Calculated properties

Compound & Symmetry & Case & Functional & Work function [eV] \\
\hline
WMoTc2 & Fm-3m & (210) surface & r²SCAN & 4.28 \\